Computed values

gaseous MoCp2F, name: bis(cyclopentadienyl)fluoromolybdenum; G0W0@ωB97X-D3(BJ)//ωB97X-D3(BJ) (remark: not checked against measurements); vertical ionization energy from occupied level 19 (counted from the HOMO, degenerate levels as one): 17.7 eV; vertical ionization energy from occupied level 20 (counted from the HOMO, degenerate levels as one): 18.1 eV; vertical ionization energy from occupied level 21 (counted from the HOMO, degenerate levels as one): 18.4 eV; vertical ionization energy from occupied level 22 (counted from the HOMO, degenerate levels as one): 22.8 eV; vertical ionization energy from occupied level 23 (counted from the HOMO, degenerate levels as one): 27.1 eV; vertical ionization energy from occupied level 24 (counted from the HOMO, degenerate levels as one): 32.7 eV